{"compound": "NiSi", "space_group": "Pnma", "system": "randomly placed Pt atoms on Ni sites, 3.1 per 100 lattice sites, or 6% of the Ni sites", "method": "r²SCAN on PBEsol geometries", "approximate Ni share of the projected DOS at the Fermi level [%]": 78, "approximate Si share of the projected DOS at the Fermi level [%]": 19, "approximate Pt share of the projected DOS at the Fermi level [%]": 3}
{"compound": "gaseous Al(OAc)3", "system": "name: tris(acetato)aluminium", "method": "binary-encounter-Bethe (BEB) theory on Hartree-Fock orbitals with an ωB97M-V threshold", "remark": "not checked against measurements", "maximum total EI cross section [Å²]": 21.9, "incident electron energy at maximum ionization cross section [eV]": 92}
{"compound": "nanosheet of InSe with 3 quadruple layers arranged as AbbA BccB CaaC", "system": "site letters run upward, cations lowercase and anions uppercase, external field D/ε0 measured along the upward surface normal, nuclei fixed", "method": "HSE06 on r²SCAN+rVV10 geometries", "remark": "not checked against measurements", "computed Eg at -2 V/nm [eV]": 1.481, "computed Eg at 0 V/nm [eV]": 1.632, "computed Eg at 2 V/nm [eV]": 1.501}
{"compound": "Si at the Rh/SiO2 coincidence phase boundary, (111) plane of Rh against the O-terminated (0001) plane of α-quartz SiO2", "system": "area per solute 0.81 nm², supercell with 13:4 surface cells, rotation angle 13.9°, in-plane strains in SiO2 of -1.5% and -1.5%", "method": "RPBE", "remark": "not checked against measurements; an idealized interface, with no sites tried inside the SiO2; a lower, rearranged form isn't counted", "E_seg at the most favorable segregation site, relative to a substitutional site in bulk Rh (negative if bound) [eV]": -1.34}
{"compound": "ZB indium monophosphide", "system": "Cl_{P} defect, charge +2, atom: P with 4 In at 2.51 to 2.59 Å, 4.2 Å from the defect", "method": "HSE06 ΔSCF on r²SCAN geometries", "remark": "such values missed their lab check, which had only other elements; one k-point can split like atoms by about 0.3 eV", "P 2p binding energy shift with respect to the pristine bulk [eV]": 0.58}
{"compound": "monoclinic indium gallium zinc oxide (InGaZnO4)", "space_group": "#10", "system": "Rh_{Ga} defect, cation-ordered cell, minimum-energy defect configuration for every charge state", "method": "r2SCAN", "remark": "not checked against measurements", "E(+/0) - E_VBM [eV]": 0.81, "linear pressure coefficient of ε(+1/0) − E_VBM [meV/GPa]": -5, "∂(E_CBM − ε(+1/0))/∂P [meV/GPa]": 25}
{"compound": "a free-standing (011) film of 5 cation layers cut from polar orthorhombic (Pmn21) HfO2", "system": "indexed on a 3.4 × 5.1 × 3.8 Å cell, bare, faces named by its polarization as cut", "method": "r²SCAN+rVV10", "remark": "not checked against measurements; the film left that phase as it relaxed, and what it became depends on the search", "effective coordination number in cation layer 1, counted from the positively polarized surface": 5.8, "effective coordination number in cation layer 2, counted from the positively polarized surface": 6.7, "effective coordination number in cation layer 3, counted from the positively polarized surface": 6.7, "effective coordination number in cation layer 4, counted from the positively polarized surface": 6.7, "effective coordination number in cation layer 5, counted from the positively polarized surface": 5.8}
{"compound": "gas-phase reaction Al(CH3CH(CH3)O)(CH3)2 + Si(OH)(NH2)3 → Al(OSi(NH2)3)(CH3)2 + CH3CH(CH3)OH", "system": "second reactant: a molecular model of a silanol on nitride; surface modeled: silicon nitride", "method": "ωB97X-D3(BJ)", "remark": "the new group bends back onto the metal, which a surface may not allow", "ΔrS(298 K, 1 bar) [J/(mol K)]": -30.1, "ZPE correction to ΔH_rxn [kJ/mol]": 4.9}
{"compound": "amorphous Si3N4 with surface densities of 4.3 NH2 and 4.3 NH per nm²", "system": "SnCl4 adsorbed, in-plane cell area 1.16 nm²", "method": "ωB97M-V//r²SCAN+rVV10", "remark": "not checked against measurements; one patch of a glass that a learned potential made; the slab has a lower form", "non-dissociative adsorption energy (negative if bound) [eV]": -1.56}
{"compound": "ZnO:Sc (P63mc, [Sc] = 1.2×10²¹ cm⁻³, 2.78% of Zn sites)", "system": "periodic dopants in the neutral charge state, lattice vectors of the r2SCAN-relaxed undoped host, spin-orbit effects omitted", "method": "LAK on r²SCAN geometries", "remark": "not checked against measurements", "Fermi energy measured from the bottom of the conduction band in the dopant-free host with as many added electrons and a uniform neutralizing background [eV]": 1.185}
{"compound": "interstitial H in non-crystalline In-Ga oxide of metal ratio In:Ga = 1:1", "system": "sample of 32 electron-trapping sites, Fermi energy at the conduction band edge", "method": "HISS", "remark": "a learned potential made the glass", "fraction of sites with stable charge state +1 [%]": 97, "fraction of sites with stable charge state -1 [%]": 3}
{"compound": "the gas-phase dissociative electron attachment e⁻ + Ir(O2CH)3 → Ir(O2CH)2 + O2CH⁻", "method": "r²SCAN-D4//ωB97X-D3(BJ)", "remark": "not checked against measurements", "0 K thermochemical limit for the reaction [eV]": 0.09}
{"compound": "diamond cubic elemental silicon", "space_group": "#227", "system": "(N_{Si} + Al_{Si}) complex, lowest-energy configuration for each charge state", "method": "r2SCAN", "relaxation volume (charge state -1, electron reservoir at the VBM) [Å3]": -14.3, "relaxation volume in charge state -1 with the Fermi level at the conduction band minimum [Å3]": -11.4, "lowest (most negative or least positive) strain derivative of the formation energy among defect orientations, (001) biaxial tension, charge state -1, Fermi level at the valence band maximum [meV/%]": 92, "max. slope of formation energy vs. (001) biaxial tensile strain across orientational variants of the defect, q = -1, EF = VBM [meV/%]": 143, "lowest slope of formation energy vs. tensile strain among defect orientations, uniaxial stress along [110], charge -1, Fermi level at the valence band maximum [meV/%]": -12, "max. dE_f/dε over orientations (uniaxial stress ∥ [110], tensile ε > 0, q = -1, EF = E_VBM) [meV/%]": 114}
{"compound": "reaction 1.321 NbSi2(s) + NbF5(g) → 0.4643 Nb5Si3(s) + 5/4 SiF4(g)", "method": "RPBE//rev-vdW-DF2", "remark": "this method missed its lab check, putting depositions too far uphill", "ΔEel for the reaction [eV]": -1.56, "reaction free energy at 200 °C with each gas at 1 bar [eV]": -1.54, "reaction free energy at 300 °C with each gas at 1 bar [eV]": -1.54, "reaction free energy at 400 °C with each gas at 1 bar [eV]": -1.54}
{"compound": "dissociation of adsorbed CoH(PF3) into Co(PF3)* and H* on Si-terminated CoSi2(111)", "method": "harmonic transition-state theory on r²SCAN+rVV10//rev-vdW-DF2", "remark": "the same calculation in rev-vdW-DF2 missed its lab check on barriers", "log10 k_fwd (s⁻¹) at 200 °C": 11.5, "log10 k_fwd (s⁻¹) at 300 °C": 11.8, "log10 k_fwd (s⁻¹) at 400 °C": 12.1, "base-10 logarithm of the per-site reverse rate constant in s⁻¹ at 300 °C and unit coverages": 10.3}
{"compound": "Al(C2H5)2 + RuF5 → Al(C2H5)2F + RuF4 reaction with all species adsorbed on Al-terminated RuAl(100)", "method": "harmonic transition-state theory on rev-vdW-DF2", "remark": "this method missed its lab check on barriers; a lower minimum lies just before the saddle", "lg(kf/s⁻¹) at 200 °C, site-normalised, unit coverages": 10.3, "lg(kf/s⁻¹) at 300 °C, site-normalised, unit coverages": 10.9, "lg(kf/s⁻¹) at 400 °C, site-normalised, unit coverages": 11.3}
{"compound": "gas-phase dissociative electron attachment e⁻ + SiCl2(NEt2) → SiCl(NEt2) + Cl⁻", "method": "B2GP-PLYP-D3(BJ)//ωB97X-D3(BJ)", "remark": "not checked against measurements", "0 K thermochemical limit for the reaction [eV]": -0.83}
{"compound": "S–Mo pair (neutral atoms, isolated)", "system": "head-on impact, CM-frame energies, lowest electronic state obtained", "method": "scalar-relativistic MP2", "remark": "not checked against measurements", "distance of closest approach r0 at E = 3 eV [angstrom]": 1.593, "distance of closest approach r0 at E = 10 eV [angstrom]": 1.463, "distance of closest approach r0 at E = 30 eV [angstrom]": 1.275, "distance of closest approach r0 at E = 100 eV [angstrom]": 1.018, "distance of closest approach r0 at E = 300 eV [angstrom]": 0.785, "distance of closest approach r0 at E = 1000 eV [angstrom]": 0.538}
{"compound": "ML SnSe2/ML In2S3 vdW heterostructure (In2S3 in the polar α-In2Se3 phase)", "system": "1×1-on-1×1 heterostructure, misfit strain in the polar layer, its tetrahedral side in contact, its dipole directed toward SnSe2", "method": "HSE06-D3(BJ) on r²SCAN+rVV10 geometries", "remark": "not checked against measurements", "V(top vacuum) − V(bottom vacuum) [V]": 1.698}
{"compound": "an O vacancy near the interface of amorphous HfO2 on amorphous Al2O3", "system": "3.1 Å into the amorphous Al2O3 from interface 2, at a site bonded to 3 Al", "method": "HISS", "remark": "one site in one model; the defect moves or rebonds away from this site; not converged with the cell's size; a lower structure may be missing; the same calculation in HSE06 missed its lab check", "+2/0 trap level above the valence band edge of amorphous HfO2 [eV]": 4.60}
{"compound": "fluorinated β-Ga2O3(010) with 11.6 F/nm²", "system": "vacancy left by removing a top Ga atom (originally bonded to 3 F and 2 O) and 3 F, 1.37 nm² slab cell", "method": "ωB97M-V//r²SCAN+rVV10", "remark": "not checked against measurements; the surface is metastable, as it has a lower form", "change in energy once the other metal atoms can change sites [eV]": -1.12}
{"compound": "corundum (aluminum(III) oxide)", "system": "Co_{Al} defect, lowest-energy configuration for each charge state", "method": "DD-r²SCAN", "remark": "not checked against measurements", "E(+/0) - E_VBM [eV]": 1.71, "linear pressure coefficient of ε(+1/0) − E_VBM [meV/GPa]": 4, "∂(E_CBM − ε(+1/0))/∂P [meV/GPa]": 46}
{"compound": "the gas-phase dissociative ionization e⁻ + SbCl2(SMe) → SbCl(SMe) + Cl⁺ + 2 e⁻", "method": "r²SCAN-D4//ωB97X-D3(BJ)", "remark": "not checked against measurements", "0 K thermochemical limit for the reaction [eV]": 16.42}
{"compound": "amorphous oxide with a metal composition of In:Ga:Zn = 10:1:1", "system": "O atom (bonded to 4 In; 3.79 Å from the defect) at an O vacancy holding two H (charge 0; as two H on metals; the missing O was bonded to 3 In and 1 Zn; nearest metals In at 2.1 Å, In at 2.2 Å, Zn at 2.3 Å, In at 3.1 Å and In at 3.2 Å)", "method": "r2SCAN", "remark": "not checked against measurements; a learned potential made the glass; with the core hole its sign may differ", "initial-state contribution to the O 1s binding energy shift from the average over O atoms in the defect-free film [eV]": 0.45, "ΔEB(O 1s, initial state) with respect to the same site in the defect-free cell [eV]": -0.29}